PET-OMat-S (machine-learned potential) gives CdLa₃Mg₂ [#38] (remark: doubtful: the cell and its end members may not have kept one structure) a mixing energy relative to MgLa₂ and MgCd₂ in the I4/mmm structure of -53.20 meV/atom.